Relaxed structures from a DFT study of the ligand transfer F* + SiCl4 → Cl* + SiFCl3, which hands Cl to a top Al atom (originally bonded to 5 F; already with 2 Cl in place of as many F) on α-AlF3(01-12) at its fivefold site

They can include metastable forms and reference structures, such as a clean host or a free molecule. Learned potentials proposed many of the starting structures, and made any amorphous part.

A slab (Al48Cl6F142Si), relaxed in r2SCAN+rVV10 with the first 56 atoms held:
197
Lattice="13.872 0 0 0.5614 13.8607 0 0 0 27.5" pbc="T T F"
F 6.68 0.451 6
F 13.616 0.451 6.001
F 3.353 3.916 6
F 10.285 3.914 6.001
F 6.958 7.379 6.001
F 13.898 7.383 6
F 3.633 10.847 6
F 10.57 10.849 6
F 1.965 0.369 7.363
F 8.901 0.369 7.363
F 3.991 1.794 7.396
F 10.927 1.794 7.397
F 5.574 3.834 7.363
F 12.509 3.834 7.362
F 0.663 5.26 7.395
F 7.6 5.259 7.396
F 2.246 7.3 7.363
F 9.181 7.299 7.362
F 4.272 8.725 7.396
F 11.207 8.725 7.395
F 5.854 10.765 7.363
F 12.791 10.765 7.363
F 0.944 12.19 7.396
F 7.88 12.19 7.396
Al 0.153 0.141 7.579
Al 7.089 0.141 7.579
Al 3.762 3.606 7.579
Al 10.697 3.606 7.58
Al 0.434 7.072 7.579
Al 7.37 7.071 7.579
Al 4.042 10.536 7.579
Al 10.978 10.537 7.579
Al 3.605 0.18 7.966
Al 10.541 0.18 7.967
Al 0.277 3.646 7.966
Al 7.214 3.645 7.967
Al 3.886 7.111 7.966
Al 10.822 7.111 7.965
Al 0.559 10.576 7.966
Al 7.494 10.576 7.966
F 6.93 1.913 8.076
F 13.866 1.913 8.076
F 2.002 3.298 8.083
F 8.938 3.297 8.086
F 3.603 5.378 8.076
F 10.539 5.378 8.075
F 5.611 6.763 8.085
F 12.546 6.763 8.082
F 7.211 8.843 8.075
F 14.147 8.843 8.077
F 2.283 10.227 8.084
F 9.219 10.228 8.083
F 3.883 12.308 8.076
F 10.819 12.308 8.077
F 5.891 13.693 8.084
F 12.827 13.693 8.084
F 4.15 3.339 9.417
F 0.819 6.799 9.416
F 4.421 10.272 9.424
F 11.36 10.271 9.416
F 1.1 13.721 9.411
F 8.03 13.736 9.421
F 11.049 3.363 9.456
F 7.731 6.822 9.457
F 3.294 0.603 9.616
F 10.225 0.601 9.615
F 6.92 4.065 9.624
F 13.82 4.085 9.6
F 3.591 7.536 9.619
F 10.51 7.512 9.618
F 7.176 10.989 9.615
F 14.113 10.997 9.613
F 0.68 2.007 10.844
F 2.129 4.066 10.803
F 5.457 0.604 10.881
F 12.395 0.589 10.867
F 7.608 2.019 10.894
F 9.066 4.069 10.941
F 4.278 5.482 10.897
F 5.743 7.537 10.935
F 12.677 7.521 10.857
F 0.944 8.94 10.875
F 7.879 8.945 10.929
F 2.407 10.99 10.871
F 9.343 11.002 10.861
F 4.559 12.417 10.889
F 11.5 12.414 10.874
F 11.215 5.468 10.972
Al 0.276 0.27 11.118
Al 7.213 0.279 11.135
Al 3.871 3.745 11.131
Al 0.552 7.199 11.128
Al 4.16 10.675 11.138
Al 11.094 10.678 11.129
Al 10.811 3.732 11.217
Al 7.493 7.205 11.208
Al 10.681 0.277 11.35
Al 0.423 3.738 11.307
Al 0.693 10.669 11.343
Al 7.631 10.679 11.348
Al 3.746 0.286 11.355
Al 7.35 3.746 11.376
Al 4.026 7.213 11.356
Al 10.961 7.216 11.351
F 3.483 2.048 11.61
F 10.423 2.024 11.623
F 5.585 3.416 11.604
F 12.551 3.379 11.576
F 7.091 5.501 11.641
F 14.05 5.497 11.609
F 2.27 6.885 11.6
F 9.216 6.885 11.627
F 3.768 8.978 11.62
F 10.704 8.986 11.59
F 5.875 10.359 11.617
F 12.811 10.352 11.609
F 7.376 12.442 11.604
F 14.323 12.433 11.605
F 2.554 13.813 11.61
F 9.488 13.805 11.613
F 13.848 0.737 12.843
F 6.91 0.744 12.867
F 3.462 4.196 12.865
F 14.117 7.651 12.869
F 3.843 11.151 12.87
F 10.785 11.165 12.86
F 0.931 3.474 13.001
F 10.488 4.097 12.999
F 7.225 7.629 12.971
F 4.128 0.044 13.086
F 11.066 0.023 13.078
F 7.745 3.472 13.11
F 4.4 6.932 13.074
F 11.388 7.015 13.053
F 1.082 10.377 13.058
F 8.04 10.428 13.062
F 12.759 4.213 13.948
F 5.614 4.13 14.161
F 2.391 7.576 14.341
F 1.253 12.518 14.324
F 11.364 2.143 14.43
F 9.35 7.575 14.421
F 4.546 9.089 14.416
F 11.486 9.127 14.366
F 6.011 11.057 14.379
F 12.953 11.056 14.417
F 8.192 12.568 14.362
Al 0.392 0.382 14.48
Al 7.319 0.432 14.515
F 2.128 0.611 14.472
F 9.063 0.701 14.49
F 4.184 2.175 14.503
Al 3.898 3.907 14.516
F 7.807 5.582 14.467
Al 0.663 7.387 14.522
Al 4.273 10.822 14.51
Al 11.203 10.854 14.506
F 0.931 5.625 14.574
Al 11.151 3.913 14.656
Al 7.609 7.345 14.688
Al 0.468 3.855 14.77
Al 3.895 0.389 14.949
Al 10.864 0.431 14.922
Al 7.275 3.888 14.897
Al 4.14 7.343 14.893
Al 11.118 7.397 14.879
Al 0.851 10.812 14.892
Al 7.779 10.834 14.876
F 0.257 2.063 14.987
F 10.915 5.622 15.036
F 12.668 0.048 15.09
F 5.69 0.066 15.086
F 7.052 2.072 15.075
F 3.82 5.535 15.142
F 5.906 7.064 15.108
F 12.922 7.107 15.094
F 0.563 9.024 15.146
F 7.458 9.058 15.128
F 2.647 10.497 15.086
F 9.58 10.522 15.098
F 4.146 12.452 15.142
F 11.076 12.489 15.115
F 2.247 3.623 15.174
Cl 9.364 3.513 15.927
F 6.597 4.232 16.393
F 7.476 11.314 16.444
F 3.626 0.766 16.545
F 10.638 0.765 16.531
F 3.743 7.752 16.46
F 10.892 7.84 16.471
F 0.581 11.281 16.465
Cl 13.104 4.092 16.614
Cl 8.102 6.793 17.121
Cl 5.946 9.048 18.217
Cl 9.221 9.639 18.483
Si 7.763 8.277 18.559
Cl 7.805 7.275 20.302

A slab (Al48Cl6F142Si), relaxed in r2SCAN+rVV10 with the first 56 atoms held:
197
Lattice="13.872 0 0 0.5614 13.8607 0 0 0 27.5" pbc="T T F"
F 6.68 0.451 6
F 13.616 0.451 6.001
F 3.353 3.916 6
F 10.285 3.914 6.001
F 6.958 7.379 6.001
F 13.898 7.383 6
F 3.633 10.847 6
F 10.57 10.849 6
F 1.965 0.369 7.363
F 8.901 0.369 7.363
F 3.991 1.794 7.396
F 10.927 1.794 7.397
F 5.574 3.834 7.363
F 12.509 3.834 7.362
F 0.663 5.26 7.395
F 7.6 5.259 7.396
F 2.246 7.3 7.363
F 9.181 7.299 7.362
F 4.272 8.725 7.396
F 11.207 8.725 7.395
F 5.854 10.765 7.363
F 12.791 10.765 7.363
F 0.944 12.19 7.396
F 7.88 12.19 7.396
Al 0.153 0.141 7.579
Al 7.089 0.141 7.579
Al 3.762 3.606 7.579
Al 10.697 3.606 7.58
Al 0.434 7.072 7.579
Al 7.37 7.071 7.579
Al 4.042 10.536 7.579
Al 10.978 10.537 7.579
Al 3.605 0.18 7.966
Al 10.541 0.18 7.967
Al 0.277 3.646 7.966
Al 7.214 3.645 7.967
Al 3.886 7.111 7.966
Al 10.822 7.111 7.965
Al 0.559 10.576 7.966
Al 7.494 10.576 7.966
F 6.93 1.913 8.076
F 13.866 1.913 8.076
F 2.002 3.298 8.083
F 8.938 3.297 8.086
F 3.603 5.378 8.076
F 10.539 5.378 8.075
F 5.611 6.763 8.085
F 12.546 6.763 8.082
F 7.211 8.843 8.075
F 14.147 8.843 8.077
F 2.283 10.227 8.084
F 9.219 10.228 8.083
F 3.883 12.308 8.076
F 10.819 12.308 8.077
F 5.891 13.693 8.084
F 12.827 13.693 8.084
F 4.15 3.34 9.418
F 0.818 6.8 9.417
F 4.421 10.272 9.424
F 11.359 10.271 9.416
F 1.099 13.72 9.411
F 8.028 13.738 9.422
F 11.047 3.366 9.459
F 7.733 6.821 9.454
F 3.295 0.603 9.616
F 10.226 0.6 9.615
F 6.921 4.066 9.625
F 13.82 4.088 9.598
F 3.589 7.534 9.62
F 10.511 7.51 9.618
F 7.175 10.991 9.615
F 14.112 10.996 9.613
F 0.682 2.006 10.839
F 2.13 4.067 10.801
F 5.456 0.604 10.884
F 12.395 0.588 10.868
F 7.608 2.02 10.894
F 9.067 4.071 10.945
F 4.278 5.482 10.899
F 5.742 7.537 10.932
F 12.679 7.521 10.861
F 0.943 8.938 10.88
F 7.879 8.946 10.922
F 2.407 10.99 10.868
F 9.342 11.003 10.861
F 4.557 12.418 10.89
F 11.5 12.413 10.875
F 11.217 5.468 10.981
Al 0.276 0.269 11.116
Al 7.212 0.279 11.136
Al 3.871 3.746 11.132
Al 0.553 7.197 11.131
Al 4.159 10.676 11.139
Al 11.093 10.678 11.129
Al 10.812 3.731 11.224
Al 7.493 7.206 11.2
Al 0.424 3.736 11.302
Al 0.693 10.668 11.342
Al 7.63 10.679 11.348
Al 3.745 0.286 11.356
Al 10.681 0.276 11.35
Al 7.351 3.747 11.376
Al 4.026 7.214 11.359
Al 10.962 7.217 11.351
F 3.483 2.049 11.611
F 10.422 2.021 11.623
F 5.586 3.418 11.604
F 12.554 3.372 11.569
F 7.092 5.503 11.638
F 14.051 5.495 11.609
F 2.27 6.885 11.604
F 9.217 6.887 11.627
F 3.767 8.979 11.619
F 10.703 8.986 11.589
F 5.873 10.359 11.616
F 12.81 10.351 11.609
F 7.375 12.443 11.604
F 14.322 12.432 11.605
F 2.553 13.814 11.609
F 9.488 13.804 11.612
F 13.849 0.74 12.842
F 6.912 0.744 12.867
F 3.462 4.198 12.867
F 14.122 7.641 12.878
F 3.838 11.151 12.871
F 10.781 11.159 12.861
F 0.939 3.471 12.995
F 10.495 4.087 13.005
F 7.224 7.637 12.959
F 4.123 0.044 13.088
F 11.064 0.018 13.079
F 7.746 3.477 13.11
F 4.39 6.934 13.08
F 11.393 7.031 13.055
F 1.085 10.376 13.056
F 8.037 10.428 13.062
F 12.766 4.22 13.921
F 5.614 4.133 14.159
F 1.252 12.519 14.316
F 11.371 2.139 14.424
F 2.389 7.567 14.385
F 9.348 7.584 14.415
F 4.54 9.088 14.41
F 11.484 9.13 14.403
F 6.006 11.055 14.371
F 12.949 11.06 14.396
F 8.187 12.569 14.365
Al 0.391 0.381 14.478
Al 7.318 0.434 14.516
F 2.126 0.609 14.477
F 9.062 0.698 14.493
F 4.178 2.178 14.501
Al 3.899 3.91 14.518
F 7.813 5.59 14.468
Al 0.656 7.387 14.534
Al 4.267 10.822 14.512
Al 11.2 10.86 14.51
F 0.915 5.624 14.599
Al 11.17 3.909 14.672
Al 7.612 7.353 14.668
Al 0.462 3.851 14.754
Al 10.864 0.434 14.923
Al 7.28 3.892 14.897
Al 4.15 7.344 14.907
Al 11.11 7.392 14.874
Al 0.844 10.815 14.885
Al 7.771 10.833 14.88
Al 3.894 0.39 14.951
F 0.259 2.064 14.983
F 10.908 5.623 15.016
F 12.669 0.048 15.09
F 5.687 0.071 15.083
F 7.051 2.075 15.073
F 5.919 7.056 15.094
F 12.913 7.114 15.114
F 0.553 9.029 15.141
F 7.456 9.056 15.127
F 2.64 10.498 15.089
F 9.574 10.53 15.096
F 4.145 12.453 15.145
F 11.078 12.491 15.123
F 2.239 3.63 15.174
F 3.824 5.535 15.153
Cl 9.364 3.511 15.924
F 6.591 4.237 16.388
F 7.455 11.314 16.444
F 3.627 0.773 16.546
F 10.643 0.771 16.532
F 3.807 7.762 16.482
F 10.845 7.803 16.474
F 0.56 11.286 16.455
Cl 13.013 4.059 16.575
Cl 7.968 6.765 17.191
Cl 9.281 9.68 18.322
Si 8.902 7.768 18.771
Cl 10.517 6.706 19.308
Cl 7.53 7.689 20.248

A slab (Al48Cl6F142Si), relaxed in r2SCAN+rVV10 with the first 56 atoms held:
197
Lattice="13.872 0 0 0.5614 13.8607 0 0 0 27.5" pbc="T T F"
F 6.68 0.451 6
F 13.616 0.451 6.001
F 3.353 3.916 6
F 10.285 3.914 6.001
F 6.958 7.379 6.001
F 13.898 7.383 6
F 3.633 10.847 6
F 10.57 10.849 6
F 1.965 0.369 7.363
F 8.901 0.369 7.363
F 3.991 1.794 7.396
F 10.927 1.794 7.397
F 5.574 3.834 7.363
F 12.509 3.834 7.362
F 0.663 5.26 7.395
F 7.6 5.259 7.396
F 2.246 7.3 7.363
F 9.181 7.299 7.362
F 4.272 8.725 7.396
F 11.207 8.725 7.395
F 5.854 10.765 7.363
F 12.791 10.765 7.363
F 0.944 12.19 7.396
F 7.88 12.19 7.396
Al 0.153 0.141 7.579
Al 7.089 0.141 7.579
Al 3.762 3.606 7.579
Al 10.697 3.606 7.58
Al 0.434 7.072 7.579
Al 7.37 7.071 7.579
Al 4.042 10.536 7.579
Al 10.978 10.537 7.579
Al 3.605 0.18 7.966
Al 10.541 0.18 7.967
Al 0.277 3.646 7.966
Al 7.214 3.645 7.967
Al 3.886 7.111 7.966
Al 10.822 7.111 7.965
Al 0.559 10.576 7.966
Al 7.494 10.576 7.966
F 6.93 1.913 8.076
F 13.866 1.913 8.076
F 2.002 3.298 8.083
F 8.938 3.297 8.086
F 3.603 5.378 8.076
F 10.539 5.378 8.075
F 5.611 6.763 8.085
F 12.546 6.763 8.082
F 7.211 8.843 8.075
F 14.147 8.843 8.077
F 2.283 10.227 8.084
F 9.219 10.228 8.083
F 3.883 12.308 8.076
F 10.819 12.308 8.077
F 5.891 13.693 8.084
F 12.827 13.693 8.084
F 4.152 3.34 9.419
F 0.816 6.801 9.42
F 7.746 6.807 9.425
F 4.421 10.27 9.423
F 11.357 10.269 9.417
F 1.105 13.717 9.405
F 11.047 3.367 9.457
F 8.013 13.757 9.455
F 3.312 0.608 9.618
F 10.222 0.599 9.613
F 6.922 4.049 9.63
F 13.821 4.092 9.596
F 3.571 7.534 9.615
F 10.509 7.512 9.618
F 7.178 10.998 9.615
F 14.113 10.993 9.614
F 12.397 0.587 10.846
F 0.685 2.008 10.83
F 2.131 4.07 10.8
F 5.467 0.611 10.936
F 9.064 4.07 10.945
F 4.274 5.484 10.894
F 5.733 7.533 10.875
F 12.676 7.521 10.865
F 0.942 8.937 10.886
F 7.88 8.949 10.886
F 2.408 10.986 10.872
F 9.343 11.002 10.871
F 4.561 12.416 10.886
F 11.507 12.408 10.869
F 7.605 2.017 10.961
F 11.208 5.472 10.979
Al 0.275 0.271 11.107
Al 3.87 3.746 11.132
Al 0.55 7.197 11.135
Al 7.486 7.209 11.14
Al 4.163 10.676 11.136
Al 11.095 10.68 11.132
Al 7.219 0.274 11.204
Al 10.811 3.729 11.22
Al 10.685 0.274 11.344
Al 0.425 3.736 11.299
Al 0.693 10.669 11.344
Al 3.748 0.287 11.357
Al 7.349 3.75 11.387
Al 4.022 7.214 11.35
Al 10.957 7.219 11.353
Al 7.632 10.679 11.351
F 10.427 2.019 11.619
F 3.48 2.052 11.614
F 5.582 3.433 11.62
F 12.555 3.373 11.563
F 7.089 5.516 11.618
F 14.051 5.494 11.611
F 2.269 6.886 11.611
F 9.201 6.899 11.619
F 3.772 8.975 11.616
F 10.699 8.988 11.589
F 5.877 10.348 11.613
F 12.811 10.349 11.611
F 7.374 12.429 11.627
F 14.324 12.433 11.601
F 2.553 13.814 11.597
F 9.503 13.788 11.618
F 13.834 0.745 12.824
F 3.464 4.21 12.867
F 14.117 7.638 12.885
F 7.16 7.667 12.876
F 3.847 11.145 12.868
F 10.786 11.159 12.868
F 6.961 0.685 12.965
F 0.946 3.469 12.992
F 10.5 4.093 12.995
F 4.123 0.038 13.081
F 11.087 0.008 13.064
F 7.741 3.529 13.125
F 4.405 6.934 13.074
F 11.382 7.041 13.056
F 1.078 10.377 13.06
F 8.031 10.405 13.071
F 12.778 4.238 13.901
F 5.611 4.157 14.208
F 1.264 12.517 14.313
F 2.118 0.624 14.38
F 11.396 2.146 14.383
F 2.386 7.566 14.388
F 9.319 7.576 14.38
F 4.547 9.079 14.397
F 11.475 9.132 14.413
F 6.007 11.039 14.396
F 12.948 11.061 14.421
Al 0.391 0.381 14.454
F 9.092 0.708 14.463
F 4.168 2.191 14.508
Al 3.89 3.918 14.518
F 7.833 5.625 14.491
Al 0.647 7.391 14.543
Al 7.578 7.363 14.524
Al 4.268 10.816 14.511
Al 11.196 10.865 14.521
F 8.16 12.539 14.45
F 0.906 5.628 14.613
Al 7.336 0.426 14.682
Al 0.46 3.849 14.746
Al 11.188 3.912 14.655
Al 3.861 0.393 14.922
Al 10.875 0.447 14.896
Al 7.29 3.915 14.915
Al 4.152 7.346 14.904
Al 11.091 7.396 14.887
Al 0.849 10.819 14.89
Al 7.769 10.8 14.905
F 0.265 2.061 14.979
F 10.908 5.624 14.998
F 12.677 0.037 15.064
F 5.631 0.101 15.1
F 7.029 2.123 15.077
F 5.941 7.051 15.104
F 12.901 7.128 15.128
F 7.463 8.999 15.119
F 2.644 10.481 15.083
F 9.574 10.523 15.111
F 4.126 12.45 15.126
F 11.072 12.502 15.127
F 2.233 3.64 15.179
F 3.813 5.546 15.155
F 0.553 9.033 15.151
Cl 9.382 3.505 15.895
F 6.674 4.324 16.421
F 3.478 0.761 16.502
F 10.726 0.819 16.509
F 3.823 7.77 16.479
F 10.757 7.788 16.471
F 7.429 11.127 16.501
F 0.589 11.298 16.462
Cl 12.988 4.042 16.555
Cl 8.462 13.803 17.121
Cl 5.569 1.982 18.326
Si 7.309 1.1 18.756
Cl 8.759 2.418 19.166
Cl 7.672 13.632 20.251

A slab (Al48Cl3F141), relaxed in r2SCAN+rVV10 with the first 56 atoms held:
192
Lattice="13.872 0 0 0.5614 13.8607 0 0 0 27.5" pbc="T T F"
F 6.68 0.451 6
F 13.616 0.451 6.001
F 3.353 3.916 6
F 10.285 3.914 6.001
F 6.958 7.379 6.001
F 13.898 7.383 6
F 3.633 10.847 6
F 10.57 10.849 6
F 1.965 0.369 7.363
F 8.901 0.369 7.363
F 3.991 1.794 7.396
F 10.927 1.794 7.397
F 5.574 3.834 7.363
F 12.509 3.834 7.362
F 0.663 5.26 7.395
F 7.6 5.259 7.396
F 2.246 7.3 7.363
F 9.181 7.299 7.362
F 4.272 8.725 7.396
F 11.207 8.725 7.395
F 5.854 10.765 7.363
F 12.791 10.765 7.363
F 0.944 12.19 7.396
F 7.88 12.19 7.396
Al 0.153 0.141 7.579
Al 7.089 0.141 7.579
Al 3.762 3.606 7.579
Al 10.697 3.606 7.58
Al 0.434 7.072 7.579
Al 7.37 7.071 7.579
Al 4.042 10.536 7.579
Al 10.978 10.537 7.579
Al 3.605 0.18 7.966
Al 10.541 0.18 7.967
Al 0.277 3.646 7.966
Al 7.214 3.645 7.967
Al 3.886 7.111 7.966
Al 10.822 7.111 7.965
Al 0.559 10.576 7.966
Al 7.494 10.576 7.966
F 6.93 1.913 8.076
F 13.866 1.913 8.076
F 2.002 3.298 8.083
F 8.938 3.297 8.086
F 3.603 5.378 8.076
F 10.539 5.378 8.075
F 5.611 6.763 8.085
F 12.546 6.763 8.082
F 7.211 8.843 8.075
F 14.147 8.843 8.077
F 2.283 10.227 8.084
F 9.219 10.228 8.083
F 3.883 12.308 8.076
F 10.819 12.308 8.077
F 5.891 13.693 8.084
F 12.827 13.693 8.084
F 4.131 3.358 9.425
F 0.806 6.833 9.441
F 7.75 6.811 9.425
F 4.419 10.273 9.423
F 11.351 10.276 9.429
F 1.076 13.72 9.428
F 8.04 13.723 9.408
F 11.045 3.371 9.502
F 3.274 0.598 9.608
F 10.241 0.589 9.629
F 6.966 4.094 9.615
F 13.811 4.059 9.601
F 3.593 7.524 9.622
F 10.47 7.552 9.587
F 7.181 10.988 9.615
F 14.111 10.986 9.622
F 5.453 0.591 10.836
F 0.664 1.998 10.83
F 2.132 4.077 10.832
F 12.383 0.59 10.915
F 7.64 2.012 10.864
F 4.299 5.484 10.933
F 5.75 7.545 10.9
F 12.664 7.543 10.865
F 0.941 8.95 10.931
F 7.88 8.944 10.902
F 2.397 11 10.876
F 9.342 10.992 10.898
F 4.553 12.413 10.874
F 11.48 12.404 10.943
F 9.099 4.089 11
F 11.213 5.479 10.955
Al 0.27 0.277 11.149
Al 7.205 0.277 11.109
Al 7.484 7.2 11.14
Al 4.148 10.679 11.137
Al 11.094 10.671 11.146
Al 3.875 3.743 11.172
Al 0.553 7.205 11.194
Al 3.738 0.285 11.335
Al 0.432 3.732 11.307
Al 7.366 3.738 11.348
Al 10.835 3.741 11.305
Al 10.949 7.217 11.251
Al 7.618 10.677 11.35
Al 10.67 0.287 11.382
Al 4.026 7.215 11.367
Al 0.691 10.679 11.366
F 5.616 3.353 11.508
F 14.005 5.492 11.548
F 3.479 2.032 11.593
F 12.565 3.398 11.646
F 7.108 5.509 11.621
F 2.278 6.885 11.618
F 9.209 6.895 11.599
F 3.763 8.987 11.604
F 10.697 8.966 11.589
F 12.804 10.349 11.623
F 5.867 10.357 11.618
F 7.374 12.435 11.595
F 14.308 12.44 11.626
F 2.546 13.808 11.613
F 9.476 13.808 11.614
F 10.42 2.034 11.676
F 6.871 0.722 12.825
F 13.844 0.76 12.896
F 3.522 4.149 12.9
F 7.256 7.659 12.918
F 14.103 7.652 12.935
F 10.772 11.025 12.924
F 3.825 11.164 12.871
F 0.907 3.342 12.977
F 11.305 7.004 12.978
F 4.136 0.014 13.052
F 11.032 -0.001 13.112
F 7.822 3.472 13.067
F 10.632 4.169 13.128
F 4.476 7.023 13.072
F 1.078 10.444 13.098
F 8.003 10.399 13.075
F 5.735 4.388 13.7
F 1.066 5.57 13.854
F 4.352 2.174 14.331
F 12.867 4.232 14.338
F 2.426 7.599 14.326
F 8.154 12.544 14.337
F 2.121 0.666 14.404
F 11.137 2.144 14.414
F 4.525 9.149 14.429
F 12.894 10.885 14.411
F 5.977 11.085 14.394
Al 7.263 0.407 14.473
F 8.991 0.667 14.475
Al 4.224 10.876 14.526
F 1.13 12.587 14.519
Al 0.378 0.505 14.562
Al 4.198 3.947 14.581
F 7.688 5.65 14.614
Al 0.732 7.191 14.637
Al 7.52 7.395 14.591
Al 11.164 10.836 14.588
Al 7.109 3.862 14.741
Al 0.756 3.996 14.7
Al 11.114 7.268 14.657
F 9.331 7.537 14.711
F 11.326 9.024 14.826
Al 3.894 0.462 14.877
F 6.932 2.062 14.926
Al 11.178 3.85 14.943
Al 4.113 7.404 14.91
Al 0.808 10.745 14.936
Al 7.721 10.859 14.891
Al 10.796 0.45 14.952
F 12.803 7.075 15.013
F 5.669 0.019 15.085
F 0.365 2.221 15.149
F 2.474 3.616 15.106
F 3.902 5.62 15.063
F 0.562 8.919 15.146
F 7.473 9.052 15.145
F 2.609 10.542 15.132
F 9.525 10.564 15.139
F 4.103 12.514 15.13
F 11.124 12.473 15.142
F 12.623 0.253 15.157
F 10.811 5.657 15.186
F 5.914 7.167 15.2
F 5.622 3.897 15.865
Cl 8.948 3.606 15.968
F 10.446 0.711 16.55
F 3.619 0.912 16.453
Cl 0.883 5.689 16.455
F 3.779 7.825 16.487
F 14.298 11.122 16.511
F 7.435 11.284 16.473
Cl 11.954 3.563 16.936
